Calculated properties

| Crystal | Space group | Case | Method | Remark | Result | lab value |
|---|---|---|---|---|---|---|
| OSeTe | P2$_{1}$/m, #11 | Se-site P (PSe), 1-in-8 replacement | PET-OMat-S+D3(BJ) (machine-learned potential) | - | substitution energy 1.22 eV | - |
| Ti3VSi8 | C2 | - | r2SCAN meta-GGA | - | lattice constant a 3.496 Å; lattice constant b 13.33 Å; lattice constant c 7.111 Å | - |
| MgSc5Cu6 | Immm | - | PET-OMat-S (machine-learned potential) | - | energy of formation -0.25 eV/atom | - |
| Sr6IrRhC6P4N2 | Pm | - | r²SCAN+rVV10 | - | energy of formation -0.48 eV/atom | - |
| MgPt$_{2}$SrZn | I$\bar{4}$m2, #119 | - | DFT (PBEsol) | - | energy of formation -0.68 eV/atom | - |
| SC16 GaAs | Pa-3 | Mo substituting for Ga, 1 in 16 | r2SCAN meta-GGA | - | calculated widest gap near the Fermi level 0.258 eV; calculated gap between filled and empty levels 0.000 eV | undoped GaAs (zincblende, F-43m): band gap = 1.42 eV (298 K) |
| Pt4Cu3Al3 | P3m1 | (11-20) surface, 8.3 Å film | WC | doubtful: it includes the strain energy of another functional's geometry | surface energy 1.66 J/m2 | - |
| (110) HfSe$_{4}$Ti surface | Imma, #74 | 12.9 Å slab | HISS | - | ionization energy 6.14 eV | - |
| (110) CoCu$_{2}$Pt$_{3}$ surface | Pmm2, #25 | 6.5 Å slab | PET-OMat-S (machine-learned potential) | - | surface energy 1.56 J/m2 | - |
| Ge$_{5}$SiTaTi$_{2}$ | C2, #5 | - | r2SCAN meta-GGA | - | mean distance from Ge to its 10 nearest neighbours 2.758 Å; mean distance from Si to its 10 nearest neighbours 2.744 Å | - |
| IrLa$_{2}$Lu$_{4}$Te$_{2}$ | Amm2, #38 | - | r2SCAN meta-GGA | - | volume 27.6 Å³/atom | - |
| Zn3InFeO6 | R3m | neutral O vacancy (site 4 of 6), 33-atom cell | r2SCAN meta-GGA | not the ground state | density of states within about 0.4 eV of the Fermi level 0.143 states/eV per atom; spin polarisation near the Fermi level 19.28 %; net spin moment of the cell 13.85 μB; largest spin moment on one atom 4.021 μB | - |
| (010) Al$_{2}$CFe$_{2}$La$_{2}$ surface | C2/m, #12 | 6.3 Å slab | DFT (PBEsol) | - | work function 3.71 eV | - |
| GeSc$_{2}$SiTi$_{2}$ | Imma, #74 | - | r2SCAN meta-GGA | - | density of states within about 0.4 eV of the Fermi level 0.791 states/eV per atom; energy of mixing from ScTiSi and ScTiGe in the P4/nmm structure 0.201 meV/atom | - |
| molybdenum dichloride dioxide (MoO$_{2}$Cl$_{2}$) | Cc, #9 | isolated sheet, 2-layer | HISS | - | calculated smallest direct gap 3.718 eV | - |
| Mg2Cd3SSe4 | R3m | - | HSE06 hybrid DFT | - | lattice constant a 4.251 Å; lattice constant c 52.11 Å; density 4.483 g/cm³; mean distance to the nearest neighbour 2.585 Å; shortest distance between two atoms 2.540 Å | - |